At the rev-vdW-DF2 level, adsorbed CI on Ru(0001) shows a shortest C–Ru bond length between adsorbate and surface of 1.99 angstrom and a C–I bond length in the adsorbate of 2.12 angstrom.